Simulation summary

Task: estimate the PBE result for BaTiO3 in P4mm (on the lattice of PbTiO3) (remark: doubtful).
Answer: mean Ba-site bond distance (CN = 4) 2.726 Å